DFT results

Within WC, a (0001) film of Ir (about 13 Å thick, with Ru for the outermost Ir) is found to have a work function of 5.19 eV.
Within DFT (PBEsol), the Nb3Ti3GeSi2(10-10) surface (space group P-62m) (5.9 Å film) is found to have a work function of 4.05 eV.
Within HSE06 hybrid DFT, the NiPd2RuGe2(100) surface (space group P42/nmc) (3.7 Å film) is found to have a work function of 4.71 eV.
Within WC, the (100) surface of BaAg2Zn2 (space group I4/mmm) (9.4 Å film) is found to have a work function of 2.93 eV.
A (010) film of Mn2Rh3Ge (about 13 Å thick (on the ordered crystal's own axes)) was studied in HSE06 hybrid DFT, where its work function equals 4.50 eV.
the BiSO(100) surface (space group I4/mmm) (5.9 Å film) was studied in SOGGA, where its work function equals 4.02 eV.
Within optB88-vdW, a (110) film of ZnYMgCa (about 10 Å thick, with Sc for the outermost Ca) is found to have a work function of 2.76 eV.
the Pt5Mo(10-10) surface (space group P-62m) (8.3 Å film) was studied in HSE06 hybrid DFT, where its work function equals 5.41 eV.
Within DFT (PBEsol), the (10-10) surface of Ti2Al (space group P-62m) (4.3 Å film) is found to have a work function of 3.55 eV.
Within BEEF-vdW, the PtRh3(100) surface (space group I4/mmm) (9.5 Å film) is found to have a work function of 5.42 eV.
The (110) surface of MgTiTa (space group P4/nmm) (4.6 Å film) was studied in HSEsol, where its work function equals 3.99 eV.
the Sr6GeN2(010) surface (space group C2/m) (5.3 Å film) was studied in optB88-vdW, where its work function equals 2.25 eV.
The (110) surface of MgScZr2 (space group P4mm) (11.1 Å film) was studied in DFT-LDA, where its work function equals 3.73 eV.
the Au3BaGe(100) surface (space group I4mm) (9.5 Å film) was studied in r²SCAN+SOC, where its work function equals 3.69 eV.
Within DFT (PBEsol), the (110) surface of Fe2Ir5Ni2 (space group C2/m) (10.6 Å film) (remark: not the ground state) is found to have a work function of 5.08 eV.
the Sn2Sc6O(111) surface (space group Fm-3m) (20.5 Å film) was studied in HSE06 hybrid DFT, where its work function equals 3.87 eV.
the IrTi4Zr(100) surface (space group C2/m) (8.1 Å film) was studied in HSE06 hybrid DFT, where its work function equals 3.50 eV.
Within DFT (PBEsol), the (100) surface of ZrTiSi4 (space group Pmma) (10.8 Å film) is found to have a work function of 4.38 eV.
The (101) surface of Ti5Sb3 (space group I4/mcm) (7.2 Å film) was studied in HSE06 hybrid DFT, where its work function equals 3.98 eV.
the Al2IrLa(11-20) surface (space group R3m) (10.9 Å film) was studied in r2SCAN meta-GGA, where its work function equals 3.79 eV.
Within r2SCAN meta-GGA, a (100) film of MnCo4Ni4 (about 11 Å thick (on the ordered crystal's own axes), with Fe for the outermost Ni) is found to have a work function of 4.03 eV.
Within DFT-LDA, the (11-20) surface of UHg2 (space group P6/mmm) (12.7 Å film) is found to have a work function of 4.32 eV.
the Rh4WMg3(100) surface (space group I4/mmm) (6.5 Å film) was studied in WC, where its work function equals 4.15 eV.
The (110) surface of LaAu2 (space group Imma) (9.8 Å film) was studied in HSE06 hybrid DFT, where its work function equals 3.32 eV.
the Al3Ru4Mo(100) surface (space group I4/mmm) (4.2 Å film) was studied in r2SCAN meta-GGA, where its work function equals 4.77 eV.
A (010) film of Zn5Co6Hf (about 12 Å thick ({110} on the underlying cubic axes), with Hg for the outermost Zn) was studied in DFT (PBEsol), where its work function equals 4.71 eV.
the In2Pd4ZrHf(11-20) surface (space group P-6m2) (11.2 Å film) was studied in r²SCAN+D3(BJ)+SOC, where its work function equals 4.37 eV.
Within vdW-DF3-opt2, a (11-20) film of AuCaAs (about 11 Å thick (on the ordered crystal's own axes), with Bi for the outermost As) (remark: doubtful) is found to have a work function of 3.87 eV.
the Cu5Au6Ni(001) surface (space group Immm) (17.9 Å film) was studied in HSE06 hybrid DFT, where its work function equals 4.79 eV.
Within DFT (PBEsol), the (0001) surface of Pt3Zn2 (space group R-3m) (10.6 Å film) is found to have a work function of 5.25 eV.
the NiZrB4(110) surface (space group Cmmm) (11.2 Å film) was studied in HSE06 hybrid DFT, where its work function equals 5.35 eV.
the HfGeSe(100) surface (space group P4/nmm) (3.7 Å film) was studied in HSEsol+SOC, where its work function equals 4.45 eV.